Simulation summary

| crystal | space group | case | functional | remark | result |
|---|---|---|---|---|---|
| B3P2As | No. 156 | - | GW (G₀W₀@PBEsol) | - | computed minimum direct band gap 3.418 eV |
| In4Se3 | No. 58 | +3.6% biaxial strain in the (001) plane, other dimensions held | PBEsol | - | E(ε) − E(0) 13.40 meV atom⁻¹; half-trace of the in-plane stress tensor (compression negative) 1.948 GPa |
| SrFePt | No. 74 | - | PBEsol | - | magnetic moment per atom 0.9 Bohr magnetons per atom |
| RbH | No. 225 | on the lattice of KH | PBEsol | without LO-TO splitting | maximum zone-center phonon frequency (no LO-TO splitting) 586 1/cm |
| BiTaAs2Cl2 | No. 187 | - | PBE+D3(BJ) | - | volume 21 Å3/atom |
| WS2 | - | sheet, +4.8% biaxial strain in its plane | PBE | - | ionization potential 5.3 eV |
| SnSi2Ge3 | No. 44 | -2% uniaxial strain along [010] | PBEsol | doubtful: the gap is so narrow that the bands may be inverted | effective mass of electrons 0.30 m_e |
| WSSe | No. 8 | +0.8% biaxial strain in the (100) plane | PBE+D3(BJ) | doubtful | effective mass of electrons 0.49 m_e |